DFT results

compound, space group, case, theory, remark, result
2H-chromium disulfide, -, "Cr-site Al (Al_Cr), substitution level 1/8", DFT-LDA, "doubtful: the moment doesn't fit the electron count, so bands are partly filled on this k-mesh", total spin magnetic moment of the cell 2.734 Bohr magnetons; largest on-site spin moment 1.094 Bohr magnetons
Co₄CuTi₅ (110) surface, P4/mmm, t_film = 8.3 Å, r2SCAN meta-GGA, doubtful, electronic density of states near the Fermi level (within about 0.2 eV) 0.648 states/eV per atom; spin polarisation near the Fermi level 17.91 %; largest on-site spin moment 1.442 Bohr magnetons
BaCuSr, P1, "Cu-site Fe (Fe_Cu) (site 2 of 2), substitution level 1/12", DFT (PBEsol), "doubtful: the moment doesn't fit the electron count, so bands are partly filled on this k-mesh", total spin magnetic moment of the cell 1.167 Bohr magnetons; largest on-site spin moment 2.237 Bohr magnetons
Al₃Co₂Pd (110) surface, P4/mmm, t_film = 5.9 Å, DFT (PBEsol), -, surface energy 2.17 J/m2
Ta3Mo, P4/nmm, "(101) surface, 9.4 Å film", EAM (force field), -, surface energy 2.44 J/m2
AlCoCu (100) surface, P2₁/m, t_film = 7.7 Å, DFT (PBEsol), -, electronic density of states near the Fermi level (within about 0.2 eV) 0.881 states/eV per atom; spin polarisation near the Fermi level -54.54 %; largest on-site spin moment 1.325 Bohr magnetons
Y2Pd3AgAl4, C222, "Pt substituting for Pd (4-fold site), 1 in 9", HSE06 hybrid DFT, -, electronic density of states near the Fermi level (within about 0.4 eV) 0.494 states/eV per atom
B₂Rh₂Sr (010) surface, Fddd, t_film = 9.3 Å, DFT (PBEsol), -, surface energy 1.75 J/m2